| Compound | Symmetry | Case | Method | Remark | Result |
|---|---|---|---|---|---|
| Sn$_2$ZrS$_3$Te$_3$ | P3m1, no. 156 | - | rev-vdW-DF2 | - | ΔE$_f$ -0.60 eV per atom |
| Sr$_3$Zn | P4/mmm, no. 123 | biaxially strained by +1% in the (001) plane | r²SCAN | - | calculated band-gap energy 0.00 eV |
| VFe$_8$ | I4/mmm, no. 139 | ε$_{biax}$ = +1.5% in the (001) plane, all other strains zero | GGA-PBEsol | doubtful | average DOS within approximately ±0.2 eV of the Fermi level 0.676 states/eV per atom; spin polarization near the Fermi level 21.61 %; largest on-site spin moment 2.239 μ_B; energy difference ΔE with respect to the unstrained lattice 6.854 meV per atom; average in-plane stress (tensile positive) 6.593 GPa |
| C$_6$H$_2$F$_4$O$_2$ | P2$_1$/c, no. 14 | P = 0.5 GPa | rVV10 | - | calculated minimum vertical band gap 2.710 eV |